Simulation summary

r2SCAN+rVV10 predicts that an inhibitor layer of HCOOH (bound by HCOOH + OH* → CHO2* + H2O) on a-HfO₂ with a surface OH coverage of 6.7 per nm² (1.19 nm² cell, 0.8 molecules per nm²) (remark: one patch of a glass that a learned potential made) has a highest occupied level of the slab (relative to vacuum) of -5.60 eV and a lowest unoccupied level of the slab (relative to vacuum) of -1.33 eV.
r2SCAN+rVV10 predicts that the etch step (*N)2(*NH)TiF + HF(g) + H2O(g) → (*N)2TiF2···*NH2 + H2O(g) (HF adding across the Ti-N back bond (to *NH), with H2O as the proton's relay; Ti in place of the reacting Si atom) on β-Si₃N₄(0001) slab capped with 6.0 NH₂/nm² and 6.0 NH/nm² (1.50 nm² cell) has a highest occupied level of the slab (before the step, relative to vacuum) of -4.51 eV, a lowest unoccupied level of the slab (before the step, relative to vacuum) of -1.59 eV, a highest occupied level of the slab (after the step, with any gaseous product gone, relative to vacuum) of -4.66 eV and a lowest unoccupied level of the slab (after the step, with any gaseous product gone, relative to vacuum) of -2.15 eV.
r2SCAN+rVV10 gives the reaction O-H* + GeCl4 → O-GeCl3* + HCl (first ligand exchange) on α-cristobalite SiO2(101) with 4.9 single silanols per nm² (1.63 nm² cell) a highest occupied level of the slab (after the step, with any gaseous product gone, relative to vacuum) of -8.05 eV, a lowest unoccupied level of the slab (after the step, with any gaseous product gone, relative to vacuum) of -3.02 eV and a change in the cell's outward dipole (after the step, with any gaseous product gone, from the surface before the step) of 0.13 e Å.
r2SCAN+rVV10 predicts that the etch step (*Ge)2(*GeCl)GeCl + H2O(g) → (*Ge)2(*GeCl)Ge(OH) + HCl(g) (H2O replacing Cl) on (2×1) Ge(100) with one chlorine atom chemisorbed on each atom of the surface dimers (1.28 nm² cell) (remark: its k-points omit Γ, so the gap may be too wide) has a highest occupied level of the slab (before the step, relative to vacuum) of -6.41 eV, a lowest unoccupied level of the slab (before the step, relative to vacuum) of -5.10 eV, a highest occupied level of the slab (after the step, with any gaseous product gone, relative to vacuum) of -6.27 eV and a lowest unoccupied level of the slab (after the step, with any gaseous product gone, relative to vacuum) of -4.95 eV.
HSE06//r2SCAN+rVV10 predicts that Si(100)-(2×1), with one H on each dimer atom, after replacing 0.8 H per nm² by Br (1.18 nm² cell) (remark: r2SCAN+rVV10 missed its lab check on level shifts) has a highest occupied level of the slab (relative to vacuum) of -5.68 eV and a lowest unoccupied level of the slab (relative to vacuum) of -3.82 eV.
HSE06//r2SCAN+rVV10 predicts that initially bare ZrO₂(1̄11) (monoclinic phase), 1.5 O/nm² exchanged, 2 Br in for every O out (1.33 nm² cell) has a highest occupied level of the slab (relative to vacuum) of -7.52 eV and a lowest unoccupied level of the slab (relative to vacuum) of -3.14 eV.
r2SCAN+rVV10 predicts that the etch step F2(g) → F (on a further Si) + F (on the site's own Si and its neighbour Ge), with the surface's Si-Ge parted (the first reaction of F2 near the Si-Si back bond of (*Ge)(*GeF)(*Si)SiF) on Si0.5Ge0.5(100)-(2×1), with one F on each dimer atom (at a site with one Si that starts bonded to F at 1.59, Si at 2.35, Ge at 2.39 and Ge at 2.47 Å, 1.22 nm² cell) (remark: its k-points omit Γ, so the gap may be too wide; one random arrangement of the alloy) has a highest occupied level of the slab (before the step, relative to vacuum) of -7.05 eV and a lowest unoccupied level of the slab (before the step, relative to vacuum) of -5.64 eV.